Q: What does r2SCAN give for ErSnGe (space group Cmcm)?
A: The width of hyperbolic range is 0.00 eV and the mean interband ε2 from 800 to 2500 nm is 32.

Q: What does r2SCAN give for La3Ag2Ga7 (space group R-3m)?
A: The width of hyperbolic range is 0.00 eV and the mean interband ε2 from 800 to 2500 nm is 44.

Q: What does r2SCAN give for VMoSi (space group P-62m)?
A: The width of hyperbolic range is 0.00 eV and the mean interband ε2 from 800 to 2500 nm is 55.

Task: estimate the r2SCAN result for Ca2Cu4ZnSi3 (space group P-4m2).
Answer: width of hyperbolic range 0.00 eV and mean interband ε2 from 800 to 2500 nm 29

Q: What does r2SCAN give for the Mg-Rh-Zn compound Mg2Rh2Zn3 (space group C2/m)?
A: The width of hyperbolic range is 0.00 eV and the mean interband ε2 from 800 to 2500 nm is 37.

Task: estimate the r2SCAN result for the Sc-Mg-Ag compound Sc6Mg5Ag (space group Cmmm).
Answer: width of hyperbolic range 0.00 eV and mean interband ε2 from 800 to 2500 nm 24

Task: estimate the r2SCAN result for LaNi3ZnAl (space group P2/m).
Answer: width of hyperbolic range 0.00 eV and mean interband ε2 from 800 to 2500 nm 38

Task: estimate the r2SCAN result for ScMg2SnC (scandium magnesium tin carbide) (space group P4/mmm).
Answer: width of hyperbolic range 0.00 eV and mean interband ε2 from 800 to 2500 nm 23

Q: What does r2SCAN give for the Hf-Zr-Ni compound HfZr2Ni (space group Cmcm)?
A: The width of hyperbolic range is 0.00 eV and the mean interband ε2 from 800 to 2500 nm is 49.

Q: What does r2SCAN give for Ni2Pt3Ag (space group P-3m1)?
A: The width of hyperbolic range is 0.00 eV and the mean interband ε2 from 800 to 2500 nm is 41.

Task: estimate the r2SCAN result for the Y-Mg-Ag compound Y2Mg2Ag (space group I4/mmm).
Answer: width of hyperbolic range 0.00 eV and mean interband ε2 from 800 to 2500 nm 35

Task: estimate the r2SCAN result for ZrRhIn2 (space group Cmcm).
Answer: width of hyperbolic range 0.00 eV and mean interband ε2 from 800 to 2500 nm 37

Q: What does r2SCAN give for the Sr-Pd-In-Sn compound Sr2Pd4InSn (space group P-3m1)?
A: The width of hyperbolic range is 0.00 eV and the mean interband ε2 from 800 to 2500 nm is 9.3.

Task: estimate the r2SCAN result for the Mg-Pd-Ag compound Mg5PdAg2 (space group Pbam).
Answer: width of hyperbolic range 0.00 eV and mean interband ε2 from 800 to 2500 nm 26

Task: estimate the r2SCAN result for ScPtCu (space group Cmcm).
Answer: width of hyperbolic range 0.00 eV and mean interband ε2 from 800 to 2500 nm 45

Task: estimate the r2SCAN result for LaNi12B6 (space group Cmc21).
Answer: width of hyperbolic range 0.00 eV and mean interband ε2 from 800 to 2500 nm 45

Q: What does r2SCAN give for the Y-Pd-Pt-Ga compound Y2Pd3PtGa4 (space group P-4m2)?
A: The width of hyperbolic range is 0.00 eV and the mean interband ε2 from 800 to 2500 nm is 43.

Q: What does r2SCAN give for Y3Ir3Si (yttrium iridium silicide) (space group C2/m)?
A: The width of hyperbolic range is 0.00 eV and the mean interband ε2 from 800 to 2500 nm is 34.

Task: estimate the r2SCAN result for LaCo5P2 (lanthanum cobalt phosphide) (space group Immm).
Answer: width of hyperbolic range 0.00 eV and mean interband ε2 from 800 to 2500 nm 44

Task: estimate the r2SCAN result for the Nb-Pd-Au compound NbPdAu2 (space group P4/mmm).
Answer: width of hyperbolic range 0.00 eV and mean interband ε2 from 800 to 2500 nm 42

Q: What does r2SCAN give for ordered Mg3.5Zn0.5Pd (space group P3m1)?
A: The width of hyperbolic range is 0.00 eV and the mean interband ε2 from 800 to 2500 nm is 41.

Task: estimate the r2SCAN result for Ca2Pt4Ge3P (space group P-4m2).
Answer: width of hyperbolic range 0.00 eV and mean interband ε2 from 800 to 2500 nm 35

Q: What does r2SCAN give for the Zn-Ga-Al compound Zn3Ga2Al (space group P63/mmc)?
A: The width of hyperbolic range is 0.00 eV and the mean interband ε2 from 800 to 2500 nm is 119.

Q: What does r2SCAN give for Nb10Ge6C (space group P-31m)?
A: The width of hyperbolic range is 0.00 eV and the mean interband ε2 from 800 to 2500 nm is 44.